LaNi4Ge2 [I4/mcm], (101) surface, 10.5 Å film | HSE06 | workfunction 3.5 eV
PtPd$_{2}$Cu(001) [No. 63], 3.8 Å slab | HSE06 | workfunction 5.0 eV
Ti$_{2}$Pd$_{2}$Ag(100) [No. 127], 11.1 Å slab | r2SCAN | workfunction 3.9 eV
PtAu4Cu5 [P4/mmm], (101) surface, 11.0 Å film | r²SCAN+rVV10+SOC | workfunction 5.0 eV